compound & space group & system & experimental value & method & remark & result \\
\hline
Zr3Ti2S10 & C2/m & - & - & MACE-MPA-0+D3(BJ) (machine-learned potential) & - & B$_{0}$ 45 GPa \\
ordered HfS$_{0.8}$Se$_{1.2}$ & P$\bar{1}$, no. 2 & tellurium substitutional on sulfur (site 2 of 2), substituted fraction x = 1/8 & - & HSE06+D3(BJ) & doubtful: it includes the strain energy of another functional's geometry & substitutional energy 1.52 eV \\
Pt$_{8}$Ti & I4/mmm, no. 139 & lithium substitutional on platinum (next to 11 Pt and 1 Ti), 6.25% Li doping & - & r2SCAN meta-GGA & - & lattice parameter along the a axis 8.336 Å; unit-cell edge length c 3.885 Å; mean dopant–neighbour distance over the 12 closest atoms 2.761 Å; relative variation of the volume per atom -1.025 % \\
ordered Sb$_{2}$S$_{0.5}$Te$_{2.5}$ & - & phosphorus substitutional on tellurium (site 3 of 3) in a sheet, substituted fraction x = 1/10 & - & HISS & - & WF 5.10 eV \\
Cd3Zn3S2Te4 & Pm & - & - & r2SCAN meta-GGA & - & average distance between Te and its 4 nearest neighbours 2.737 Å \\
In$_{2}$Ir & Fm$\bar{3}$m, no. 225 & - & - & r²SCAN+D3(BJ)-ATM+SOC & - & cell volume per atom 21.2 Å³/atom \\
Al$_{4}$Ta$_{2}$Zr(101) surface & I4/mmm, no. 139 & thickness t = 8.4 Å & - & EAM (force field) & - & surface energy γ 1.16 J m⁻² \\
AuNaC$_{2}$(110) surface & P4/mmm, no. 123 & thickness t = 5.3 Å & - & HSE06 hybrid DFT & - & theoretical electronic band gap 3.08 eV \\
KClF2 & R-3m & (11-20) surface, 6.5 Å film & - & HSE06 hybrid DFT & - & CBM depth below vacuum 2.09 eV \\
CaRb$_{2}$Cl$_{2}$I$_{2}$(100) surface & I4/mmm, no. 139 & thickness t = 5.3 Å & - & r2SCAN meta-GGA & - & surface energy γ 0.19 J m⁻² \\
Hf3Zn2 & P4/mmm & (101) surface, 6.3 Å film & - & DFT (PBEsol) & - & average DOS within approximately ±0.2 eV of the Fermi level 1.111 states/eV per atom \\
ordered Ga$_{2}$P$_{0.5}$Sb$_{0.5}$Bi & P$\bar{4}$2m, no. 111 & - & - & DFT (PBEsol) & - & theoretical electronic band gap 0.00 eV \\
Cu$_{5}$Ti & F$\bar{4}$3m, no. 216 & neutral titanium vacancy, 24 atoms per supercell & - & r2SCAN meta-GGA & doubtful: the average over energy may be far from the value at the Fermi level itself, and can even change the other way & average DOS within approximately ±0.4 eV of the Fermi level 0.558 states/eV per atom \\
HfPd6In & P4/mmm & neutral In-on-Pd antisite (next to 4 In and 8 Pd), 32-atom cell, from the pure elements & - & r2SCAN meta-GGA & - & formation enthalpy 0.01 eV \\
TaSi3C4 & P3m1 & B substituting for C (site 3 of 4), 1 in 16 & - & DFT (PBEsol) & - & substitutional energy 0.84 eV \\
rock-salt MgSe & - & sulfur substitutional on selenium, substituted fraction x = 1/27 & undoped MgSe (zinc blende, F-43m): band gap = 4.05 eV (300 K) & DFT (PBEsol) & - & theoretical width of the largest electronic gap close to E$_{F}$ 1.791 eV; theoretical energy separation between the highest filled and lowest empty states 1.791 eV \\
ordered In$_{0.4}$Al$_{0.6}$P$_{0.6}$Sb$_{0.4}$(11$\bar{2}$0) surface & R3m, no. 160 & thickness t = 4.2 Å & - & HISS & - & theoretical electronic band gap 2.50 eV \\
YGeS & I4/mmm, no. 139 & silicon substitutional on germanium, substituted fraction x = 1/10 & - & r2SCAN meta-GGA & - & lattice parameter along the a axis 3.766 Å; unit-cell edge length c 17.68 Å; mean dopant–neighbour distance over the 4 closest atoms 2.587 Å; relative variation of the volume per atom -0.330 % \\
ordered In$_{0.5}$Ga$_{0.5}$P$_{0.75}$As$_{0.25}$ & Amm2, no. 38 & neutral phosphorus vacancy (site 2 of 2), 32-atom simulation cell, with respect to the elemental phases & - & HSE06 hybrid DFT & doubtful: it includes the strain energy of another functional's geometry & formation enthalpy 2.80 eV \\
CdS & R3m & (11-20) surface, 6.2 Å film & - & PET-OMat-S (machine-learned potential) & - & surface energy γ 0.35 J m⁻² \\
Ga$_{6}$InP$_{2}$As$_{5}$ & Imm2, no. 44 & germanium substitutional on gallium (site 5 of 6), substituted fraction x = 1/12 & - & DFT-LDA & - & theoretical energy separation between the highest filled and lowest empty states 0.000 eV \\
PtSi2 & Fm-3m & - & - & DFT (PBEsol) & - & average DOS within approximately ±0.4 eV of the Fermi level 0.330 states/eV per atom \\
WSeS & P$\bar{6}$m2, no. 187 & neutral tungsten vacancy (next to 6 Se), 24-atom simulation cell, with respect to the elemental phases & - & r²SCAN+rVV10 & - & formation enthalpy 4.98 eV \\
ordered InP$_{0.2}$As$_{0.6}$Sb$_{0.2}$ & Imm2, no. 44 & - & - & PET-OMat-S (machine-learned potential) & - & cell volume per atom 30.3 Å³/atom \\